## Zr$_2$NiP (space group No. 11), under biaxial strain of +2.4% in the (001) plane
PBE results
V/N: 17 Å^3/atom

## half-Heusler ScAuSn, -1.5% [001] uniaxial strain
GW (G0W0 from PBE) results
remark: doubtful: the gap is so narrow that the bands may be crossed or inverted
theoretical band gap E$_g$: 0.0 eV

## Hf$_2$CoIr$_3$Si$_4$ (space group No. 21)
PBE results
theoretical band gap E$_g$: 0.0 eV

## ScTaFe$_2$ (space group No. 225), lattice parameters set to TiTaFe$_2$ values
PW91 results
remark: doubtful
electronic DOS in a window of about ±0.2 eV centered on the Fermi energy: 0.257 states/eV per atom

## β-tin nitride
SevenNet-0 (machine-learned potential) results
G$_{VRH}$: 28.41 GPa
modulus of elasticity (Hill average): 78.03 GPa
C11: 142.7 GPa
C12: 91.24 GPa
C13: 63.31 GPa
C33: 206.1 GPa
lab value: Sn3N4 (γ, spinel, Fd-3m): shear modulus 64 GPa (nanoindentation)

## InCuO (space group No. 13)
vdW-DF-cx results
remark: doubtful: it includes the strain energy of another functional's geometry
E$_f$: -0.5 eV/atom

## ottemannite tin sesquisulfide (space group No. 62), under biaxial strain of +2% in the (010) plane
rVV10 results
CBM effective mass: 0.81 m₀

## LaSi2TaO8 (space group I-4m2)
PBE results
ε$_s$: 17

## Co3NiSi8 (space group Pm-3m), at 16 GPa
PBEsol results
electronic DOS in a window of about ±0.4 eV centered on the Fermi energy: 0.269 states/eV per atom

## Fe$_4$CoO$_5$ (space group No. 139)
AM05 results
total magnetic moment per atom: 1.9 μB/atom

## TiTaNbC3 (space group P-3m1), P-3m1 order with 33% unlike pairs
WC results
remark: doubtful: it includes the strain energy of another functional's geometry
energy relative to the P3m1 ordering: -0.052 meV/atom

## GeSb2SeTe3, sheet, +1% biaxial strain in its plane
PBEsol results
remark: doubtful
valence band maximum below the vacuum level: 4.8 eV

## Ge$_3$Si (space group No. 115), under biaxial strain of -2% in the (100) plane
PBEsol results
softest optical mode frequency at q = 0 (negative if unstable): 73.03 cm^-1

## InGaAlN$_3$ (space group No. 8), under biaxial strain of +1.5% in the (001) plane
PET-OMat-S+D3(BJ) (machine-learned potential) results
V/N: 13 Å^3/atom

## MgLu$_2$TiO$_6$ (space group No. 123)
PBEsol results
theoretical minimum vertical band gap: 2.498 eV

## CsLiCdF$_4$ (space group No. 123)
PET-OMat-S (machine-learned potential) results
V/N: 21 Å^3/atom